Computed values

compound  case  method  remark  result
amorphous In-Ga-Zn-O (In:Ga:Zn = 4:2:3)  O atom (bonded to 1 In and 3 Zn; 3.90 Å from the defect) at an O vacancy (charge +2; the missing O was bonded to 3 In and 1 Ga; nearest metals In at 2.0 Å, In at 2.4 Å, In at 2.7 Å, Ga at 2.9 Å and In at 3.2 Å)  HSE06 on r²SCAN geometries  such values missed their lab check; a learned potential made the glass  C_Q (e²qQ/h) of ¹⁷O -2.10 MHz
a-InGaZnO4 cooled at a rate of 270 × 10¹² K/s  O atom (bonded to 2 In, 1 Ga and 1 Zn; to 1 In, 1 Ga and 1 Zn without the defect; 2.81 Å from the defect) at interstitial H (charge -1; as H on metal; nearest metals In at 1.8 Å, In at 2.8 Å, Zn at 3.1 Å, Ga at 3.1 Å and Zn at 3.3 Å)  HSE06 on r²SCAN geometries  such values missed their lab check; a learned potential made the glass; usually not the lowest form at this charge  C_Q (e²qQ/h) of ¹⁷O 2.49 MHz
amorphous In-Ga-Zn-O (In:Ga:Zn = 2:1:2)  O atom (bonded to 2 In and 1 Zn; 3.16 Å from the defect) at an O vacancy holding one H (charge +1; as H on metal; the missing O was bonded to 3 In and 1 Zn; nearest metals Zn at 1.8 Å, In at 2.2 Å, In at 2.4 Å, In at 2.6 Å and In at 3.2 Å)  HSE06 on r²SCAN geometries  such values missed their lab check; a learned potential made the glass  C_Q (e²qQ/h) of ¹⁷O 5.02 MHz
amorphous In-Ga-Zn-O (In:Ga:Zn = 1:1:2)  O atom (bonded to 1 In, 2 Ga and 1 Zn; to 1 In and 2 Ga without the defect; 4.00 Å from the defect) at an O vacancy holding one H (charge -1; as H on metal; the missing O was bonded to 2 Ga and 1 Zn; nearest metals Ga at 1.6 Å, Zn at 2.0 Å, In at 3.0 Å, Zn at 3.2 Å and Zn at 3.4 Å)  r2SCAN  such values missed their lab check; a learned potential made the glass; it may ionize in a larger cell; metals trap two of the electrons, and in HSE06 such forms are almost never as stable as charge +1; includes a lasting rearrangement of the glass; the sign means little, as η is near 1  C_Q (e²qQ/h) of ¹⁷O -3.94 MHz; quadrupolar asymmetry parameter ηQ 0.98
amorphous In-Ga-Zn-O (In:Ga:Zn = 3:1:2)  O atom (bonded to 3 In and 1 Zn at 1.94 to 2.26 Å), sample 7, generated by quenching, no defect introduced  r²SCAN with semicore states  such values missed their lab check; a learned potential made the glass  C_Q (e²qQ/h) of ¹⁷O -2.27 MHz
amorphous indium-gallium oxide (1:5 In:Ga)  O atom (bonded to 3 Ga; 3.03 Å from the defect) at interstitial H (charge -1; as a hydroxyl; nearest metals Ga at 2.6 Å, Ga at 2.6 Å, Ga at 2.7 Å, Ga at 2.8 Å and Ga at 2.8 Å)  LAK on r²SCAN geometries  such values missed their lab check; a learned potential made the glass; metals trap two of the electrons, and in HSE06 such forms are almost never as stable as charge +1; includes a lasting rearrangement of the glass; the sign means little, as η is near 1  C_Q (e²qQ/h) of ¹⁷O -4.85 MHz
amorphous In-Ga oxide (In:Ga = 3:1)  O atom (bonded to 4 In; 3.19 Å from the defect) at an O vacancy holding one H (charge -1; as H on metal; the missing O was bonded to 1 In and 2 Ga; nearest metals Ga at 1.8 Å, In at 2.0 Å, Ga at 2.7 Å, Ga at 3.0 Å and Ga at 3.5 Å)  r2SCAN  such values missed their lab check; a learned potential made the glass; it may ionize in a larger cell; metals trap two of the electrons, and in HSE06 such forms are almost never as stable as charge +1  C_Q (e²qQ/h) of ¹⁷O -3.20 MHz; quadrupolar asymmetry parameter ηQ 0.79
amorphous In2O3  O atom (bonded to 4 In; 2.38 Å from the defect) at an O vacancy holding two H (charge 0; as two H on metals; the missing O was bonded to 4 In; nearest metals In at 2.0 Å, In at 2.2 Å, In at 2.3 Å, In at 2.6 Å and In at 3.7 Å)  LAK on r²SCAN geometries  such values missed their lab check; a learned potential made the glass  C_Q (e²qQ/h) of ¹⁷O -2.88 MHz
amorphous In-Ga-Zn-O (In:Ga:Zn = 1:2:1)  O atom (bonded to 3 Ga; to 3 Ga and 1 Zn without the defect; 3.93 Å from the defect) at an O vacancy holding one H (charge -1; as H on metal; the missing O was bonded to 3 Ga; nearest metals Ga at 1.4 Å, Zn at 2.0 Å, Ga at 2.3 Å, Zn at 3.0 Å and Ga at 3.2 Å)  HSE06 on r²SCAN geometries  such values missed their lab check; a learned potential made the glass; metals trap two of the electrons, and in HSE06 such forms are almost never as stable as charge +1  C_Q (e²qQ/h) of ¹⁷O 4.08 MHz
amorphous In-Ga-Zn-O (In:Ga:Zn = 2:1:3)  O atom (bonded to 4 Zn; 3.17 Å from the defect) at an O vacancy (charge 0; the missing O was bonded to 2 In, 1 Ga and 1 Zn; nearest metals Ga at 1.7 Å, In at 2.1 Å, In at 2.4 Å, Zn at 2.7 Å and Zn at 2.9 Å)  LAK on r²SCAN geometries  such values missed their lab check; a learned potential made the glass; it may ionize in a larger cell  C_Q (e²qQ/h) of ¹⁷O 1.46 MHz
amorphous In-Ga-Zn oxide (In:Ga:Zn = 5:1:3)  O atom (bonded to 1 In and 2 Ga; 1.65 Å from the defect) at interstitial H (charge -1; as a hydroxyl; nearest metals Ga at 2.4 Å, In at 2.4 Å, In at 2.7 Å, Ga at 2.9 Å and In at 2.9 Å)  LAK on r²SCAN geometries  such values missed their lab check; a learned potential made the glass; the structure isn't a minimum in HSE06; metals trap two of the electrons, and in HSE06 such forms are almost never as stable as charge +1; includes a lasting rearrangement of the glass  C_Q (e²qQ/h) of ¹⁷O 4.67 MHz
amorphous In-Ga-Zn-O (In:Ga:Zn = 5:1:6)  O atom (bonded to 2 In, 1 Ga and 1 Zn; 2.82 Å from the defect) at an O vacancy holding two H (charge 0; as two H on metals; the missing O was bonded to 1 In and 3 Zn; nearest metals Zn at 1.9 Å, Zn at 1.9 Å, In at 2.1 Å, Zn at 2.2 Å and In at 3.6 Å)  LAK on r²SCAN geometries  such values missed their lab check; a learned potential made the glass; the sign means little, as η is near 1  C_Q (e²qQ/h) of ¹⁷O -1.81 MHz